Simulation summary

Q: What does r²SCAN give for SrRuAlO<sub>6</sub> (space group P312)?
A: The average volume per atom is 13 A^3/atom.

Task: estimate the rev-vdW-DF2 result for Re<sub>2</sub>VSe<sub>5</sub>Te (space group Cm).
Answer: average volume per atom 21 A^3/atom

Task: estimate the MACE-MPA-0 (machine-learned potential) result for ordered Zr<sub>2</sub>ZnIn<sub>0.25</sub>Ga<sub>0.75</sub> (space group Immm).
Answer: average volume per atom 19 A^3/atom

Q: What does PET-OMat-S (machine-learned potential) give for Ti6N (space group P-31m)?
A: The average volume per atom is 15 A^3/atom.